With r²SCAN, we obtain for Y3CoAg2 [Cmmm] an Y-4d N(E<sub>F</sub>) per eV per Y atom of 0.72, a Co-3d N(E<sub>F</sub>) per eV per Co atom of 0.32 and an Ag-4d N(E<sub>F</sub>) per eV per Ag atom of 0.066. Calculations on La<sub>6</sub>PTe<sub>3</sub>S<sub>2</sub> [C2/m, monoclinic] with r2SCAN+rVV10 yield an occupation n_5d per La atom of 2.1, an occupation n_4f per La atom of 0.2, a DOS-weighted average of E − E<sub>F</sub> over occupied La 4f states of -2.30 eV, an occupation n_3p per P atom of 3.7, a DOS-weighted average of E − E<sub>F</sub> over occupied P 3p states of -2.82 eV and an occupation n_5s per Te atom of 1.6. With r²SCAN, we obtain for the Mössbauer hyperfine parameters of 99Ru in CrRu<sub>2</sub>Zn [P4/mmm, tetragonal] a Ru Mössbauer shift δ (w.r.t. Ru metal) of -0.19 mm/s, an eQV_zz(Ru) of 0.00 mm/s, a principal EFG component V<sub>zz</sub> at the Ru site of 0.037 ×10²¹ V/m² and a (V<sub>xx</sub> − V<sub>yy</sub>)/V<sub>zz</sub> at the Ru site of 0.00. With r2SCAN+U, we obtain for NiPtGeO<sub>6</sub> [P-31c, trigonal] a mean atoms-in-molecules (AIM) basin volume for Ni of 8.8 Å3, a mean atoms-in-molecules (AIM) basin volume for Pt of 11.7 Å3, a mean atoms-in-molecules (AIM) basin volume for Ge of 6.0 Å3 and a mean atoms-in-molecules (AIM) basin volume for O of 11.0 Å3. Calculations on TlIn2PuI6 [R3] with r2SCAN+rVV10 yield a m<sub>h</sub> (∥ ab) of 1.1 m_e and an effective hole mass along the crystallographic c axis of 4.8 m_e. Calculations on CaPr<sub>2</sub>B<sub>10</sub>O<sub>19</sub> [C2, monoclinic] with r2SCAN shifted to the HSE06 gap (remark: 4f levels left out) yield a direct-transition absorption onset at α = 1 × 10⁴ cm⁻¹ of 7.54 eV, a calculated offset of the absorption onset above the band gap of 0.01 eV, a direct-transition absorption onset at α = 10 × 10⁴ cm⁻¹ of 7.61 eV, a direct optical absorption coefficient α at λ = 589 nm of 0.00 per μm and a theoretical maximum power conversion efficiency of a 0.5 μm thick solar cell from direct absorption of 0.0 %. With r2SCAN+U, we obtain for BaZnTiF7 [P21/c] an occupation n_2p per F atom of 5.7 and a F 2p-band center vs. VBM (occupied states) of -5.58 eV. Calculations on CaMg2Sn2 [P4/nmm] with r²SCAN yield a bare conduction-electron plasma energy E<sub>p</sub> of 4.26 eV, a minimum unscreened ħω_p over polarizations of 0.80 eV, an energy of the lowest plasmon mode of 12.02 eV, a solar absorptivity of the opaque material of 46 %, a luminous transmittance of a 10 nm thick film of 17 % and a hyperbolic spectral bandwidth Δ(ħω) of 0.74 eV.